Within r2SCAN meta-GGA, a Ga atom (bonded to 4 O; 3.66 Å from the defect) at interstitial H (charge -1; as a hydroxyl; nearest metals Ga at 2.3 Å, Ga at 2.5 Å, Ga at 2.6 Å, Zn at 2.7 Å and Ga at 2.9 Å) in amorphous Ga-Zn oxide (Ga:Zn = 5:1) (remark: not checked against measurements; a learned potential made the glass; metals trap two of the electrons; without the cell's charged background, about 0.2 eV higher per unit of positive charge; with the core hole its sign may differ) is found to have a Ga 1s binding energy shift in the initial-state approximation, relative to the Ga mean in the pristine film of 0.04 eV and a defect-induced initial-state shift in the Ga 1s binding energy of the same atom of 0.19 eV.

A Ga atom (bonded to 4 O; 3.63 Å from the defect) (the higher in shift of 2 such) at an O vacancy holding one H (charge -1; as H on metal; the missing O was bonded to 3 Ga; nearest metals Ga at 1.6 Å, Ga at 1.8 Å, Ga at 2.5 Å, Ga at 3.4 Å and Ga at 3.6 Å) in non-crystalline In-Ga oxide of metal composition In:Ga = 1:5 was studied in r2SCAN meta-GGA (remark: not checked against measurements; a learned potential made the glass; metals trap two of the electrons, and in HSE06 such forms are almost never as stable as charge +1; without the cell's charged background, about 0.2 eV higher per unit of positive charge; with the core hole its sign may differ), where its Ga 1s binding energy shift in the initial-state approximation, relative to the Ga mean in the pristine film equals 0.20 eV and its defect-induced initial-state shift in the Ga 1s binding energy of the same atom equals -0.05 eV.

A Ga atom (with a share of the trapped electrons; neighbours O at 1.89, 1.90 and 2.00 Å; nearest metal Ga at 2.65 Å; 1.51 Å from the defect) at an O vacancy (charge 0; the missing O was bonded to 2 Ga and 2 Zn; nearest metals Ga at 1.5 Å, Ga at 1.6 Å, Zn at 2.5 Å, Zn at 2.8 Å and Zn at 3.3 Å) in amorphous In-Ga-Zn-O (In:Ga:Zn = 1:1:4) was studied in r2SCAN meta-GGA (remark: not checked against measurements; a learned potential made the glass; includes a lasting rearrangement of the glass; with the core hole its sign may differ), where its Ga 1s binding energy shift in the initial-state approximation, relative to the Ga mean in the pristine film equals 0.11 eV and its defect-induced initial-state shift in the Ga 1s binding energy of the same atom equals -0.08 eV.

A Ga atom (bonded to 6 O; to 5 O without the defect; 4.00 Å from the defect) at an O vacancy holding two H (charge 0; as two H on metals; the missing O was bonded to 3 Ga; nearest metals Ga at 1.6 Å, Ga at 2.1 Å, Ga at 2.4 Å, In at 3.3 Å and Ga at 3.4 Å) in non-crystalline In-Ga oxide of metal composition In:Ga = 1:1 was studied in r2SCAN meta-GGA (remark: not checked against measurements; a learned potential made the glass; includes a lasting rearrangement of the glass; with the core hole its sign may differ), where its Ga 1s binding energy shift in the initial-state approximation, relative to the Ga mean in the pristine film equals -0.03 eV and its defect-induced initial-state shift in the Ga 1s binding energy of the same atom equals -0.01 eV.